Q: What does r2SCAN meta-GGA give for a Ga atom (bonded to 4 O; 3.94 Å from the defect) at interstitial H (charge +1; as a hydroxyl; nearest metals Ga at 2.4 Å, In at 2.7 Å, Ga at 3.0 Å, Zn at 3.1 Å and Ga at 3.4 Å) in amorphous multicomponent oxide with In, Ga and Zn cations in a mole ratio of 1:4:1 (remark: not checked against measurements; a learned potential made the glass; without the cell's charged background, about 0.2 eV higher per unit of positive charge; with the core hole its sign may differ)?
A: The initial-state Ga 1s binding-energy shift (relative to its element's mean in the defect-free film) is -0.31 eV and the initial-state Ga 1s binding-energy shift (relative to the same atom without the defect) is 0.00 eV.

Task: estimate the r2SCAN meta-GGA result for a Ga atom (bonded to 4 O; 3.58 Å from the defect) at interstitial H (charge -1; as H on metal; nearest metals Ga at 1.7 Å, Zn at 2.2 Å, In at 2.2 Å, Zn at 2.8 Å and In at 3.1 Å) in amorphous multicomponent oxide with In, Ga and Zn cations in a mole ratio of 1:1:2 (remark: not checked against measurements; a learned potential made the glass; usually not the lowest form at this charge; without the cell's charged background, about 0.2 eV higher per unit of positive charge; with the core hole its sign may differ).
Answer: initial-state Ga 1s binding-energy shift (relative to its element's mean in the defect-free film) 0.10 eV and initial-state Ga 1s binding-energy shift (relative to the same atom without the defect) 0.01 eV

Q: What does r2SCAN meta-GGA give for a Ga atom (with a share of the trapped electrons; neighbours O at 1.89, 1.89 and 1.94 Å; nearest metal Ga at 2.49 Å; 4.55 Å from the defect) at an O vacancy holding one H (charge -1; as H on metal; the missing O was bonded to 3 Ga; nearest metals Ga at 1.6 Å, Ga at 1.8 Å, Ga at 2.5 Å, Ga at 3.4 Å and Ga at 3.6 Å) in amorphous In-Ga-O with In:Ga = 1:5 (remark: not checked against measurements; a learned potential made the glass; metals trap two of the electrons, and in HSE06 such forms are almost never as stable as charge +1; without the cell's charged background, about 0.2 eV higher per unit of positive charge; with the core hole its sign may differ)?
A: The initial-state Ga 1s binding-energy shift (relative to its element's mean in the defect-free film) is -0.08 eV and the initial-state Ga 1s binding-energy shift (relative to the same atom without the defect) is -0.23 eV.

Q: What does r2SCAN meta-GGA give for a Ga atom (bonded to 4 O; 3.41 Å from the defect) at interstitial H (charge -1; as H on metal; nearest metals In at 1.9 Å, In at 1.9 Å, In at 2.8 Å, Ga at 3.0 Å and Ga at 3.1 Å) in amorphous In-Ga-Zn oxide (In:Ga:Zn = 2:3:1) (remark: not checked against measurements; a learned potential made the glass; usually not the lowest form at this charge; includes a lasting rearrangement of the glass; without the cell's charged background, about 0.2 eV higher per unit of positive charge; with the core hole its sign may differ)?
A: The initial-state Ga 1s binding-energy shift (relative to its element's mean in the defect-free film) is -0.16 eV and the initial-state Ga 1s binding-energy shift (relative to the same atom without the defect) is -0.04 eV.

Task: estimate the r2SCAN meta-GGA result for a Ga atom (bonded to 5 O; 3.78 Å from the defect) at interstitial H (charge -1; as a hydroxyl; nearest metals Ga at 2.4 Å, In at 2.7 Å, In at 2.8 Å, Ga at 3.0 Å and Ga at 3.1 Å) in amorphous In-Ga-O with In:Ga = 1:1 (remark: not checked against measurements; a learned potential made the glass; it may ionize in a larger cell; metals trap two of the electrons, and in HSE06 such forms are almost never as stable as charge +1; without the cell's charged background, about 0.2 eV higher per unit of positive charge; with the core hole its sign may differ).
Answer: initial-state Ga 1s binding-energy shift (relative to its element's mean in the defect-free film) -0.29 eV and initial-state Ga 1s binding-energy shift (relative to the same atom without the defect) -0.18 eV

Q: What does r2SCAN meta-GGA give for a Ga atom (with a share of the trapped electrons; neighbours O at 1.83, 1.84 and 1.93 Å; nearest metal Ga at 2.35 Å; 1.66 Å from the defect) at an O vacancy holding one H (charge -1; as H on metal; the missing O was bonded to 3 Ga; nearest metals Ga at 1.7 Å, Ga at 2.0 Å, Ga at 2.2 Å, Ga at 3.0 Å and Zn at 3.3 Å) in a-InGaZnO₄ model prepared by cooling at 3 K/ps (remark: not checked against measurements; a learned potential made the glass; metals trap two of the electrons, and in HSE06 such forms are almost never as stable as charge +1; without the cell's charged background, about 0.2 eV higher per unit of positive charge; with the core hole its sign may differ)?
A: The initial-state Ga 1s binding-energy shift (relative to its element's mean in the defect-free film) is -0.11 eV and the initial-state Ga 1s binding-energy shift (relative to the same atom without the defect) is -0.17 eV.

Task: estimate the r2SCAN meta-GGA result for a Ga atom (bonded to 6 O; 2.57 Å from the defect) at an O vacancy holding two H (charge +2; as one H on metal and a hydroxyl; the missing O was bonded to 2 In and 2 Ga; nearest metals Ga at 1.8 Å, Ga at 1.9 Å, In at 2.7 Å, In at 3.2 Å and Ga at 3.5 Å) in amorphous In-Ga-O with In:Ga = 2:1 (remark: not checked against measurements; a learned potential made the glass; includes a lasting rearrangement of the glass; without the cell's charged background, about 0.2 eV higher per unit of positive charge; with the core hole its sign may differ).
Answer: initial-state Ga 1s binding-energy shift (relative to its element's mean in the defect-free film) -0.06 eV and initial-state Ga 1s binding-energy shift (relative to the same atom without the defect) 0.24 eV

Task: estimate the r2SCAN meta-GGA result for a Ga atom (bonded to 4 O; 2.53 Å from the defect) at an O vacancy holding two H (charge +2; as one H on metal and a hydroxyl; the missing O was bonded to 2 Ga and 2 Zn; nearest metals Ga at 1.9 Å, Zn at 1.9 Å, Ga at 2.4 Å, Zn at 2.5 Å and Zn at 3.3 Å) in amorphous Ga-Zn-O with Ga:Zn = 2:1 (remark: not checked against measurements; a learned potential made the glass; without the cell's charged background, about 0.2 eV higher per unit of positive charge; with the core hole its sign may differ).
Answer: initial-state Ga 1s binding-energy shift (relative to its element's mean in the defect-free film) 0.48 eV and initial-state Ga 1s binding-energy shift (relative to the same atom without the defect) 0.17 eV